FeNbS₅ (P2₁/m) by r²SCAN+rVV10 -> ⟨ωph⟩ 238 1/cm, equivalent Debye temperature for the first phonon frequency moment 457 K, width of the widest forbidden frequency range between phonon bands 122 1/cm, ZPE 44.3 meV/atom, cv at 298 K 0.499 kJ/(kg K)
Ga2Ti2O7 (P21/c) by r2SCAN meta-GGA -> frequency of the highest polar LO mode 1019 1/cm
YBi₂O₄Cl (P4/mmm) by r2SCAN meta-GGA -> εs 24.2
kesterite Ag2ZnGeS4 (I-4) by r2SCAN meta-GGA -> longitudinal piezoelectric e constant maximised over direction 0.33 C/m², maximum longitudinal piezoelectric coefficient d33* 7.4 pC/N, maximum shear piezoelectric coefficient d 16.7 pC/N, magnitude of the hydrostatic piezoelectric coefficient dh 0.0 pC/N, maximum longitudinal piezoelectric voltage coefficient g33* 86.2 mV m/N, square of the maximum thickness-mode electromechanical coupling factor 1.3 %
CaLa₂Te₄ (I-42d) by r²SCAN+rVV10 -> cv at 298 K 0.206 kJ/(kg K)
SrGa₃Al₉O₁₉ (P6₃/mmc) by r2SCAN meta-GGA (remark: without LO-TO splitting) -> maximum zone-center phonon frequency (no LO-TO splitting) 854 1/cm
stannite Cu₂ZnGeS₄ (I-42m), negative charge carriers (e⁻) by HSE06 + spin-orbit coupling -> highest power factor normalised by the relaxation time at 300 K with a Seebeck coefficient of magnitude no less than 100 microvolts per K 1.9 ×10¹⁰ W/(m K² s), highest power factor normalised by the relaxation time at 600 K with a Seebeck coefficient of magnitude no less than 100 microvolts per K 15 ×10¹⁰ W/(m K² s)
Ba₂FeAs₂O₆ (C2/m) by r²SCAN+U -> maximum phonon wavenumber 801 1/cm, ⟨ωph⟩ 281 1/cm, equivalent Debye temperature for the first phonon frequency moment 539 K, width of the widest forbidden frequency range between phonon bands 178 1/cm, ZPE 52.2 meV/atom, cv at 298 K 0.395 kJ/(kg K)
CuSO₄ (C2/c), 300 K by r2SCAN meta-GGA -> lattice contribution to the thermal conductivity 5.1 W/(m K), kL (no isotope scattering) 5.1 W/(m K), lattice thermal conductivity κL for 100 nm grains 3.6 W/(m K), lattice heat diffusivity 2.4 mm²/s, isochoric volumetric heat capacity 2.10 MJ/(m³ K), heat-capacity-weighted anharmonic phonon linewidth as a percentage of frequency 2.6
Ba₂CaIn₂As₄ (C2/m), 300 K by r²SCAN+rVV10 -> single-grain lattice thermal conductivity κl (a axis, 100 nm grain) 0.92 W/(m K), κL along b in a single 100 nm grain 1.6 W/(m K), c-axis lattice thermal conductivity of a single 100 nm grain 0.89 W/(m K)
Y4ZrN5 (I4/m) by r2SCAN meta-GGA -> SC gap 0.031 meV, London length λL 57 nm, coherence length in the superconducting state 3900 nm, phonon-enhanced Sommerfeld coefficient 4.6 mJ/(K² mol of formula units), N(EF) for both spins 0.14 per eV per atom, intraband plasma frequency Ωp 4.0 eV
Rb₂Li₂SiO₄ (P-1) by r2SCAN meta-GGA -> εs 8.2
ZrCu₅ (F-43m) by r2SCAN meta-GGA -> pressure shift rate of the highest-frequency vibrational mode 4.5 cm-1/GPa, Gruneisen parameter of the highest phonon mode 1.97, lowest mode Grüneisen parameter γi, excluding modes below 50 cm-1 1.0, K0 155 GPa
VO(OH)₂ (C2/c) by r²SCAN+U+rVV10 -> rms vibrational amplitude of V in the a direction at 298 K 0.073 Å, square root of the b-axis mean-square displacement of V at 298 K 0.066 Å, root mean square atomic displacement (V, ∥ c, 298 K) 0.064 Å, rms vibrational amplitude of O in the a direction at 298 K 0.093 Å, square root of the b-axis mean-square displacement of O at 298 K 0.080 Å, root mean square atomic displacement (O, ∥ c, 298 K) 0.086 Å
CuBSeS (I2₁2₁2₁) by r2SCAN meta-GGA (remark: without LO-TO splitting) -> maximum zone-center phonon frequency (no LO-TO splitting) 632 1/cm
CdAlBiTe (R3m) by r²SCAN+rVV10 -> rms vibrational amplitude of cadmium along a single axis at T = 0 K 0.049 Å, rms vibrational amplitude of aluminum along a single axis at T = 0 K 0.056 Å, rms vibrational amplitude of bismuth along a single axis at T = 0 K 0.038 Å, rms vibrational amplitude of tellurium along a single axis at T = 0 K 0.042 Å